{"compound": "ScVO3", "space_group": "Ibca", "system": "neutral O vacancy", "method": "r2SCAN", "change in total cell magnetization due to one vacancy [Bohr magnetons]": 2}
{"compound": "Cu2HgSnTe2Se2", "space_group": "C2", "system": "(100) surface", "method": "RPBE", "remark": "relaxed again to a volume 10% larger than its try's", "CO adsorption energy (RPBE) [eV]": -0.37}
{"compound": "Mo2FeB2", "space_group": "P4/mbm", "system": "(201) surface", "method": "RPBE", "hydrogen adsorption energy calculated with the RPBE functional [eV]": -0.68, "OH adsorption energy (RPBE) [eV]": -0.684, "difference in adsorption energy (H minus OH) calculated with the RPBE functional [eV]": 0.01}
{"compound": "BaNpO₄", "space_group": "Pbcm", "method": "HSE06", "ΔHf [eV/atom]": -3.12}
{"compound": "CaPtGe₂", "space_group": "Immm", "method": "r2SCAN", "ρ_calc [g/cm³]": 8.02, "energy relative to competing phases [meV atom⁻¹]": -22, "atomisation energy per atom [eV/atom]": 4.67, "DOS at the Fermi level [per eV per atom]": 0.29}
{"compound": "Ti₃InC₄", "space_group": "Pm3̄m", "system": "(211) face", "method": "r2SCAN", "surface energy [J m⁻²]": 0.88}
{"compound": "rocksaline MgMoN₂", "method": "r2SCAN, averaged at 300 K, over all directions", "direction-averaged hole mass [m_0]": 0.44}
{"compound": "Cd₂SeS", "space_group": "P4̄m2", "method": "PBEsol", "Wulff-averaged surface energy [J m⁻²]": 0.378, "surface area fraction of the dominant form on the equilibrium crystal shape [%]": 67, "Wulff shape flatness": 1.01, "elongation ratio of the Wulff shape": 1, "sphericity of the equilibrium crystal shape": 0.91, "energy of formation of a 5 nm nanocrystal [eV/atom]": -0.516}
{"compound": "ZnNiGe₂O₆", "space_group": "C2/c", "method": "HSE06", "net magnetization [μ_B/atom]": 0.00}
{"compound": "V₆CrSi", "space_group": "Pm3̄", "system": "(211) face", "method": "r2SCAN", "work function Φ [eV]": 4.09}
{"compound": "Ta₂BeSi", "space_group": "P2₁/m", "method": "r2SCAN", "bulk modulus [GPa]": 215}
{"compound": "Nowotny–Juza lithium zinc phosphide", "system": "start: r²SCAN", "method": "G0W0 from r2SCAN", "G0W0-corrected r2SCAN minimum direct band gap [eV]": 2.56, "energy difference between the lowest direct and fundamental quasiparticle gaps (G₀W₀, r²SCAN starting point) [eV]": 0.46}
{"compound": "BaNd₂ZnO₅", "space_group": "I4/mcm", "method": "r2SCAN, with faces that a learned potential relaxed and DFT didn't", "energy of formation of a 5 nm nanocrystal based on surface slabs optimised with an ML potential instead of DFT [eV/atom]": -2.896}
{"compound": "Hf₄SiN₂", "space_group": "Cmcm", "system": "neutral vacancy on the nitrogen sublattice (V_N)", "method": "r2SCAN", "change in total cell magnetization due to one vacancy [Bohr magnetons]": 0.00}
{"compound": "HfNb2Mo", "space_group": "Immm", "system": "interstitial H", "method": "r2SCAN", "binding energy of a single interstitial H atom [eV]": 0.48, "relaxation volume of one H interstitial [Å³]": 3.1, "change in total magnetic moment of the cell on adding one H atom [Bohr magnetons]": 0.00}
{"compound": "CoZr₁₅O₃₂", "space_group": "P1", "method": "PBE0", "ρ_calc [g/cm³]": 6.03, "energy relative to competing phases [meV atom⁻¹]": 72}